Computed values

crystal; system; method; remark; result
amorphous InGaZnO_x (In/Ga/Zn molar ratio 2/1/1); O atom (bonded to 1 In, 1 Ga and 1 Zn at 1.89 to 2.12 Å), melt-quench model no. 3, without defects; LAK on r2SCAN geometries; "such values missed their lab check; a learned potential made the glass"; oxygen-17 quadrupolar coupling C_Q 6.22 MHz
amorphous In-Ga-O with In:Ga = 1:2; "O atom (bonded to 1 In and 2 Ga; 2.42 Å from the defect) at an O vacancy (charge 0; the missing O was bonded to 4 Ga; nearest metals Ga at 1.8 Å, Ga at 2.1 Å, Ga at 2.3 Å, Ga at 2.3 Å and Ga at 3.2 Å)"; HSE06 on r2SCAN geometries; "such values missed their lab check; a learned potential made the glass"; oxygen-17 quadrupolar coupling C_Q 3.99 MHz
InGaZnO4 with an amorphous structure; "O atom (bonded to 2 In and 2 Zn; 3.25 Å from the defect) at an O vacancy (charge 0; the missing O was bonded to 1 In and 3 Zn; nearest metals Zn at 1.6 Å, In at 1.7 Å, Zn at 1.8 Å, Zn at 2.8 Å and Zn at 3.3 Å)"; DFT (r2SCAN); "such values missed their lab check; a learned potential made the glass; includes a lasting rearrangement of the glass"; "oxygen-17 quadrupolar coupling C_Q -2.72 MHz; asymmetry parameter of the nuclear quadrupole interaction 0.63"
amorphous Ga-Zn-O with Ga:Zn = 1:5; "O atom (bonded to 4 Zn; 3.00 Å from the defect) at an O vacancy (charge 0; the missing O was bonded to 4 Zn; nearest metals Zn at 1.5 Å, Zn at 1.7 Å, Zn at 2.0 Å, Zn at 2.1 Å and Zn at 2.8 Å)"; HSE06 on r2SCAN geometries; "such values missed their lab check; a learned potential made the glass"; oxygen-17 quadrupolar coupling C_Q 2.44 MHz
amorphous In-Ga-Zn oxide (In:Ga:Zn = 3:1:2); "O atom (bonded to 2 In and 1 Zn; to 3 In and 1 Zn without the defect; 2.83 Å from the defect) at interstitial H (charge +1; as a hydroxyl; nearest metals Zn at 2.4 Å, In at 2.7 Å, In at 2.7 Å, In at 2.7 Å and Ga at 3.4 Å)"; DFT (r2SCAN); "such values missed their lab check; a learned potential made the glass"; "oxygen-17 quadrupolar coupling C_Q 4.57 MHz; asymmetry parameter of the nuclear quadrupole interaction 0.42"
In2O3 with an amorphous structure; O atom (bonded to 3 In at 2.02 to 2.11 Å), melt-quench model no. 1, without defects; DFT (r2SCAN); "such values missed their lab check; a learned potential made the glass"; "oxygen-17 quadrupolar coupling C_Q 4.77 MHz; asymmetry parameter of the nuclear quadrupole interaction 0.41"
amorphous InGaZnO_x (In/Ga/Zn molar ratio 3/1/1); "O atom (bonded to 4 In; 3.28 Å from the defect) at an O vacancy holding one H (charge -1; as H on metal; the missing O was bonded to 3 In; nearest metals In at 1.8 Å, In at 2.0 Å, In at 2.5 Å, Zn at 2.6 Å and In at 3.6 Å)"; DFT (r2SCAN); "such values missed their lab check; a learned potential made the glass; metals trap two of the electrons, and in HSE06 such forms are almost never as stable as charge +1"; "oxygen-17 quadrupolar coupling C_Q -2.00 MHz; asymmetry parameter of the nuclear quadrupole interaction 0.56"
amorphous InGaZnO_x (In/Ga/Zn molar ratio 1/1/2); O atom (bonded to 2 In and 1 Ga at 1.86 to 2.13 Å), melt-quench model no. 2, without defects; HSE06 on r2SCAN geometries; "such values missed their lab check; a learned potential made the glass"; oxygen-17 quadrupolar coupling C_Q 5.89 MHz
amorphous In-Zn oxide (In:Zn = 1:3); O atom (bonded to 4 Zn at 1.91 to 2.08 Å), defect-free, quenched sample 3; r2SCAN with semicore states; "such values missed their lab check; a learned potential made the glass"; oxygen-17 quadrupolar coupling C_Q -1.83 MHz
amorphous In-Zn-O with In:Zn = 1:1; "O atom (bonded to 3 In; 2.49 Å from the defect) at interstitial H (charge +1; as a hydroxyl; nearest metals Zn at 2.5 Å, Zn at 2.5 Å, In at 2.8 Å, In at 2.9 Å and In at 3.1 Å)"; HSE06 on r2SCAN geometries; "such values missed their lab check; a learned potential made the glass"; oxygen-17 quadrupolar coupling C_Q 5.38 MHz
amorphous InGaZnO_x (In/Ga/Zn molar ratio 5/1/6); O atom (bonded to 1 In and 3 Zn at 1.98 to 2.12 Å), melt-quench model no. 4, without defects; HSE06 on r2SCAN geometries; "such values missed their lab check; a learned potential made the glass"; oxygen-17 quadrupolar coupling C_Q 3.00 MHz
amorphous InGaZnO_x (In/Ga/Zn molar ratio 5/1/3); "O atom (bonded to 4 In; 3.11 Å from the defect) at interstitial H (charge +1; as a hydroxyl; nearest metals Zn at 2.4 Å, In at 2.6 Å, Ga at 2.6 Å, In at 2.8 Å and In at 3.1 Å)"; HSE06 on r2SCAN geometries; "such values missed their lab check; a learned potential made the glass"; oxygen-17 quadrupolar coupling C_Q -2.94 MHz
amorphous In-Ga-Zn oxide (In:Ga:Zn = 2:2:1); "O atom (bonded to 2 In and 1 Ga; 3.85 Å from the defect) at interstitial H (charge +1; as a hydroxyl; nearest metals Ga at 2.3 Å, Ga at 2.5 Å, Zn at 2.6 Å, In at 2.7 Å and Zn at 3.2 Å)"; DFT (r2SCAN); "such values missed their lab check; a learned potential made the glass"; "oxygen-17 quadrupolar coupling C_Q 3.64 MHz; asymmetry parameter of the nuclear quadrupole interaction 0.67"
amorphous In-Zn-O with In:Zn = 1:5; "O atom (bonded to 1 In and 3 Zn; 2.88 Å from the defect) at an O vacancy holding two H (charge 0; as two H on metals; the missing O was bonded to 1 In and 3 Zn; nearest metals Zn at 2.0 Å, Zn at 2.1 Å, In at 2.4 Å, Zn at 2.6 Å and Zn at 2.6 Å)"; HSE06 on r2SCAN geometries; "such values missed their lab check; a learned potential made the glass"; oxygen-17 quadrupolar coupling C_Q -3.61 MHz
amorphous InGaZnO_x (In/Ga/Zn molar ratio 1/2/1); "O atom (bonded to 2 In, 1 Ga and 1 Zn; to 1 In, 1 Ga and 1 Zn without the defect; 2.42 Å from the defect) at an O vacancy holding one H (charge +1; as H on metal; the missing O was bonded to 1 In, 2 Ga and 1 Zn; nearest metals Zn at 1.9 Å, In at 2.0 Å, Ga at 2.4 Å, Ga at 2.9 Å and Ga at 3.2 Å)"; HSE06 on r2SCAN geometries; "such values missed their lab check; a learned potential made the glass; includes a lasting rearrangement of the glass"; oxygen-17 quadrupolar coupling C_Q -2.71 MHz
amorphous In-Ga-O with In:Ga = 1:5; O atom (bonded to 3 Ga at 1.83 to 2.05 Å), melt-quench model no. 1, without defects; LAK on r2SCAN geometries; "such values missed their lab check; a learned potential made the glass"; oxygen-17 quadrupolar coupling C_Q 3.49 MHz
amorphous In-Ga-Zn oxide (In:Ga:Zn = 1:3:6); O atom (bonded to 4 Zn at 1.91 to 2.08 Å), defect-free, quenched sample 1; DFT (r2SCAN); "such values missed their lab check; a learned potential made the glass"; "oxygen-17 quadrupolar coupling C_Q 3.15 MHz; asymmetry parameter of the nuclear quadrupole interaction 0.34"
amorphous InGaZnO_x (In/Ga/Zn molar ratio 1/1/4); "O atom (bonded to 2 Ga and 1 Zn; 3.18 Å from the defect) at an O vacancy holding two H (charge 0; as two H on metals; the missing O was bonded to 1 In and 3 Zn; nearest metals Zn at 1.9 Å, Zn at 2.1 Å, Zn at 2.3 Å, In at 2.6 Å and Zn at 3.1 Å)"; DFT (r2SCAN); "such values missed their lab check; a learned potential made the glass"; "oxygen-17 quadrupolar coupling C_Q 5.80 MHz; asymmetry parameter of the nuclear quadrupole interaction 0.52"
amorphous In-Ga-Zn oxide (In:Ga:Zn = 4:1:1); "O atom (bonded to 3 In and 1 Ga; 2.83 Å from the defect) at an O vacancy (charge +2; the missing O was bonded to 3 In and 1 Zn; nearest metals In at 2.4 Å, In at 2.4 Å, In at 2.5 Å, Zn at 2.5 Å and Zn at 3.2 Å)"; DFT (r2SCAN); "such values missed their lab check; a learned potential made the glass"; "oxygen-17 quadrupolar coupling C_Q -2.73 MHz; asymmetry parameter of the nuclear quadrupole interaction 0.77"
amorphous In-Ga-Zn oxide (In:Ga:Zn = 1:3:2); "O atom (bonded to 2 In and 1 Zn; 3.06 Å from the defect) at an O vacancy (charge 0; the missing O was bonded to 1 In, 1 Ga and 2 Zn; nearest metals Ga at 1.4 Å, Zn at 1.4 Å, In at 2.5 Å, Zn at 2.7 Å and Zn at 3.4 Å)"; LAK on r2SCAN geometries; "such values missed their lab check; a learned potential made the glass; the sign means little, as η is near 1"; oxygen-17 quadrupolar coupling C_Q -4.34 MHz
amorphous In-Ga-Zn oxide (In:Ga:Zn = 2:1:3); "O atom (bonded to 3 In and 1 Ga; 3.51 Å from the defect) at an O vacancy (charge +2; the missing O was bonded to 1 In and 2 Zn; nearest metals Zn at 2.2 Å, Zn at 2.3 Å, In at 2.4 Å, Zn at 3.1 Å and In at 3.1 Å)"; HSE06 on r2SCAN geometries; "such values missed their lab check; a learned potential made the glass"; oxygen-17 quadrupolar coupling C_Q -2.83 MHz
amorphous Ga-Zn oxide (Ga:Zn = 1:2); O atom (bonded to 2 Ga and 1 Zn at 1.87 to 2.03 Å), defect-free, quenched sample 1; r2SCAN with semicore states; "such values missed their lab check; a learned potential made the glass"; oxygen-17 quadrupolar coupling C_Q -4.18 MHz
amorphous In-Zn-O with In:Zn = 1:2; "O atom (bonded to 3 In; 1.83 Å from the defect) at interstitial H (charge +1; as a hydroxyl; nearest metals Zn at 2.5 Å, Zn at 2.5 Å, In at 2.7 Å, In at 2.9 Å and Zn at 3.1 Å)"; DFT (r2SCAN); "such values missed their lab check; a learned potential made the glass; includes a lasting rearrangement of the glass"; "oxygen-17 quadrupolar coupling C_Q 2.90 MHz; asymmetry parameter of the nuclear quadrupole interaction 0.51"
amorphous InGaZnO_x (In/Ga/Zn molar ratio 2/1/2); O atom (bonded to 1 In and 3 Zn at 1.95 to 2.17 Å), melt-quench model no. 3, without defects; LAK on r2SCAN geometries; "such values missed their lab check; a learned potential made the glass"; oxygen-17 quadrupolar coupling C_Q 1.06 MHz